formula & symmetry & case & method & remark & result \\
\hline
O2 Ti1 & P4$_{2}$/mnm & rutile-type structure, in shear on (110) along [001], other stresses relaxed & r²SCAN & past the first instability in r2SCAN & minimum Ti–O distance at maximum stress among atoms that are neighbors in the unstrained crystal 1.86 Å; length of the longest original Ti–O bond at the stress maximum 2.15 Å \\
N1 Ti1 & Fm$\bar{3}$m & ordered alloy with O on 1 of 8 N sites, neutral Ti8N7O cell of symmetry Fm-3m, in tension along [100], other stresses relaxed & r²SCAN & - & minimum Ti–O distance at maximum stress among atoms that are neighbors in the unstrained crystal 2.13 Å; length of the longest original Ti–O bond at the stress maximum 2.67 Å; minimum Ti–N distance at maximum stress among atoms that are neighbors in the unstrained crystal 2.03 Å; length of the longest original Ti–N bond at the stress maximum 2.39 Å \\